First-principles data

When an Al vacancy near the interface of SiO₂ on the polar faces of Al₀.₂₅Ga₀.₇₅N (0.6 Å into the Al0.25Ga0.75N from interface 1, the metal face, (0001), of Al0.25Ga0.75N against SiO2, at a site bonded to 3 N + 1 O) is calculated with HSE06 (remark: one site in one model; this method missed its lab check), the ε_vert(-2→-3) − E_VBM(Al₀.₂₅Ga₀.₇₅N) is 3.65 eV, the relaxation energy after the vertical transition from charge -2 to -3 is 0.83 eV, the ε_vert(-3→-2) − E_VBM(Al₀.₂₅Ga₀.₇₅N) is 2.11 eV, the relaxation energy after the vertical transition from charge -3 to -2 is 0.70 eV and the offset ΔQ of the potential energy minima in the configuration coordinate diagram, -2/-3 is 1.7 amu^½ Å.
When a near-interface O_i at the Al₀.₂₅Ga₀.₇₅N(0001)/Al₂O₃ interface (0.5 Å into the Al0.25Ga0.75N from interface 1, the Ga face, (0001), of Al0.25Ga0.75N against Al2O3, bonded to 1 Al + 3 Ga at charge +2, bonded to 1 Al + 2 Ga at charge -2) is calculated with HSE06 (remark: one site in one model; includes a wider rearrangement of the stack; the defect moves or rebonds away from this site; this method missed its lab check; includes rebonding), the ε_vert(+2→+1) − E_VBM(Al₀.₂₅Ga₀.₇₅N) is 2.39 eV, the relaxation energy after the vertical transition from charge +2 to +1 is 1.49 eV, the ε_vert(+1→+2) − E_VBM(Al₀.₂₅Ga₀.₇₅N) is -0.31 eV, the relaxation energy after the vertical transition from charge +1 to +2 is 1.21 eV and the offset ΔQ of the potential energy minima in the configuration coordinate diagram, +2/+1 is 6.3 amu^½ Å.